Simulation summary

We ran PBEsol on r2SCAN+rVV10 geometries on a free-standing (-111) film of 6 cation layers cut from monoclinic (P21/c) Hf0.5Zr0.5O2 (Hf and Zr in alternate planes, bare, doped with 1 La for Hf and 1 interstitial H per 44 Å² cell, dopants in the outermost cation layer) (remark: the same calculation in r2SCAN+rVV10 missed its lab check) and found that its segregation energy from the film's middle (negative if favorable) is -2.445 eV per La. When a free-standing (001) film of 6 cation layers cut from polar orthorhombic (Pca21) HfO2 (polar axis c, 1×2 cell, with 2 × (OH⁻ added on the positive face and H⁺ added on the negative face), doped with 1 La for Hf and 1 F for O per 52 Å² cell, dopants in the outermost cation layer at the polarization's negative face) is calculated with PBEsol on r2SCAN+rVV10 geometries (remark: the same calculation in r2SCAN+rVV10 missed its lab check), the segregation energy from the film's middle (negative if favorable) is -1.744 eV per La.